- MoSe$_{2}$, sheet: DFT (PBEsol) (remark: without LO-TO splitting) highest zone-center phonon 355 cm⁻¹
- HfSSe (P3m1, no. 156), [0001] axis strained uniaxially by -4.5%: MACE-MPA-0+D3(BJ) (machine-learned potential) (remark: without LO-TO splitting) highest zone-center phonon 311 cm⁻¹
- InTe (Fm$\bar{3}$m, no. 225), pressure: 1 GPa: DFT (r2SCAN) (remark: without LO-TO splitting) highest zone-center phonon 88 cm⁻¹
- γ-CuTi, pressure: 3 GPa: DFT (PBE) (remark: without LO-TO splitting) highest zone-center phonon 307 cm⁻¹
- ordered Sn$_{0.4375}$Ge$_{0.125}$Si$_{0.4375}$ (P3m1, no. 156): PET-MAD-S 1.6 (machine-learned potential) (remark: without LO-TO splitting) highest zone-center phonon 459 cm⁻¹
- Mg$_{3}$SbBi (P3m1, no. 156), -1.6% (0001) biaxial strain: MACE-MPA-0 (machine-learned potential) (remark: without LO-TO splitting) highest zone-center phonon 230 cm⁻¹
- LaYbAl2O6 (P-3m1): MACE-MPA-0 (machine-learned potential) (remark: without LO-TO splitting) highest zone-center phonon 716 cm⁻¹
- MoW$_{2}$O$_{9}$ (Cmmm, no. 65): PET-OMat-S (machine-learned potential) (remark: without LO-TO splitting) highest zone-center phonon 935 cm⁻¹
- sederholmite (NiSe): PET-OMat-S (machine-learned potential) (remark: without LO-TO splitting) highest zone-center phonon 221 cm⁻¹
- GaGdO$_{3}$ (C2/m, no. 12): SevenNet-l3i5 (machine-learned potential) (remark: without LO-TO splitting) highest zone-center phonon 668 cm⁻¹
- Al$_{2}$In$_{4}$P$_{3}$As$_{3}$ (P3m1, no. 156): DFT (PBE) (remark: without LO-TO splitting) highest zone-center phonon 414 cm⁻¹
- ordered Cd$_{0.5}$Zn$_{0.5}$Te (R3m, no. 160): bond-order (force field) (remark: without LO-TO splitting) highest zone-center phonon 226 cm⁻¹